Simulation summary

Within HSE06 on r2SCAN geometries, an O atom (bonded to 1 Ga and 3 Zn; 3.41 Å from the defect) at interstitial H (charge -1; as a hydroxyl; nearest metals Zn at 2.5 Å, Zn at 2.5 Å, Ga at 2.7 Å, In at 2.9 Å and Ga at 3.0 Å) in amorphous InGaZnO₄ (remark: such values missed their lab check; a learned potential made the glass; it may ionize in a larger cell; metals trap two of the electrons, and in HSE06 such forms are almost never as stable as charge +1) is found to have a ¹⁷O NMR quadrupolar coupling parameter C_Q of -2.25 MHz.
Within DFT-r2SCAN, an O atom (bonded to 1 In and 3 Zn at 1.97 to 2.18 Å) in In-Ga-Zn oxide (amorphous, 5:1:3 metal atomic ratio) (melt-quench model no. 3, without defects) (remark: such values missed their lab check; a learned potential made the glass) is found to have a ¹⁷O NMR quadrupolar coupling parameter C_Q of -4.23 MHz and an asymmetry parameter of the nuclear quadrupole interaction of 0.81.
Within LAK on r2SCAN geometries, an O atom (bonded to 1 In and 2 Ga; 2.51 Å from the defect) at an O vacancy (charge 0; the missing O was bonded to 1 Ga and 2 Zn; nearest metals Ga at 1.5 Å, Zn at 1.6 Å, Zn at 1.7 Å, Zn at 3.2 Å and Ga at 3.3 Å) in In-Ga-Zn oxide (amorphous, 1:1:2 metal atomic ratio) (remark: such values missed their lab check; a learned potential made the glass) is found to have a ¹⁷O NMR quadrupolar coupling parameter C_Q of 4.48 MHz.
Within HSE06 on r2SCAN geometries, an O atom (bonded to 3 In and 1 Zn at 1.95 to 2.34 Å) in amorphous In-Ga-Zn oxide (In:Ga:Zn = 4:2:3) (defect-free, quenched sample 3) (remark: such values missed their lab check; a learned potential made the glass) is found to have a ¹⁷O NMR quadrupolar coupling parameter C_Q of 2.86 MHz.